DFT results

Calculations on 2H-SnS2 with derived from a calculation of effective masses (r2SCAN on HSE06+D3's structure, without spin-orbit coupling) yield a minimum in-plane hole effective mass (r2SCAN) of 4.14 m_e and an in-plane hole mass anisotropy m*_max/m*_min at the r²SCAN level of 1.0.
Calculations on monoclinic Sn2Na2S3 [C2/m, No. 12] with derived from a calculation of effective masses (r2SCAN on HSE06+D3's structure, without spin-orbit coupling) yield a minimum in-plane hole effective mass (r2SCAN) of 0.56 m_e and an in-plane hole mass anisotropy m*_max/m*_min at the r²SCAN level of 4.6.
Calculations on orthorhombic PtGeS3 [Pmma, No. 51] with derived from a calculation of effective masses (r2SCAN on HSE06+D3's structure, without spin-orbit coupling) yield a minimum in-plane hole effective mass (r2SCAN) of 0.33 m_e and an in-plane hole mass anisotropy m*_max/m*_min at the r²SCAN level of 4.0.